* antiparallel bilayer of CdI2-type CaCl2 on InSe in AbbA AcB stacking, stacking listed bottom to top, anions in uppercase, layers strained to a common in-plane lattice constant: optB86b-vdW (remark: not checked against measurements; sensitive to the choice of valence shells) energy relative to AbbA BaC stacking 74.83 meV per unit cell, interlayer spacing between the facing atomic planes 3.748 Å
* antiparallel bilayer of CdI2-type PbCl2 on InSe in AbbA CbA stacking, stacking listed bottom to top, anions in uppercase, layers strained to a common in-plane lattice constant: optB86b-vdW (remark: not checked against measurements; sensitive to the choice of valence shells) energy relative to AbbA BaC stacking -0.59 meV per unit cell, interlayer spacing between the facing atomic planes 2.920 Å
* antiparallel stack of one upper ZrSe2 layer and one lower GaSe layer with the AbbA AcB stacking pattern, stacking listed bottom to top, anions in uppercase, layers strained to a common in-plane lattice constant: rev-vdW-DF2 (remark: not checked against measurements; sensitive to the choice of valence shells) energy relative to AbbA BaC stacking 60.17 meV per unit cell, interlayer spacing between the facing atomic planes 3.703 Å
* an antiparallel bilayer of PtS2 on GaS in AbbA AcB stacking, sites lettered from the bottom, anions in capitals, strained to a common lattice: HSE06-D3(BJ) on r2SCAN+rVV10 geometries (remark: not checked against measurements; sensitive to the layer spacing, which this method didn't relax) energy relative to AbbA BaC stacking 108.50 meV per unit cell
* antiparallel bilayer of ZrS2 on GaSe with its upper layer shifted 5/6 of the cell's long diagonal from AbbA AcB stacking, sites lettered from the bottom, anions in capitals, strained to a common lattice, AbbA BaC is at 1/3: r2SCAN+rVV10 (remark: not checked against measurements) energy relative to AbbA BaC stacking 33.68 meV per unit cell, interlayer spacing between the facing atomic planes 3.476 Å, electrostatic potential step (vacuum above minus below) -108.8 mV
* antiparallel stack of one upper PtSe2 layer and one lower GaSe layer with the AbbA AcB stacking pattern, stacking listed bottom to top, anions in uppercase, layers strained to a common in-plane lattice constant: optB86b-vdW (remark: not checked against measurements; sensitive to the choice of valence shells) energy relative to AbbA BaC stacking 77.27 meV per unit cell, interlayer spacing between the facing atomic planes 3.767 Å
* an antiparallel bilayer of SnS2 on GaSe in AbbA CbA stacking, sites lettered from the bottom, anions in capitals, strained to a common lattice: LDA (remark: not checked against measurements) energy relative to AbbA BaC stacking -2.85 meV per unit cell, interlayer spacing between the facing atomic planes 2.888 Å, electrostatic potential step (vacuum above minus below) -138.3 mV, interlayer shear mode of rigid layers 19.4 cm-1, interlayer breathing mode of rigid layers 28.7 cm-1
* single-layer GaSe capped with an antiparallel HfSe2 monolayer in the AbbA CbA arrangement, stacking listed bottom to top, anions in uppercase, layers strained to a common in-plane lattice constant: HSE06-D3(BJ) on r2SCAN+rVV10 geometries (remark: not checked against measurements; sensitive to the layer spacing, which this method didn't relax) energy relative to AbbA BaC stacking -23.50 meV per unit cell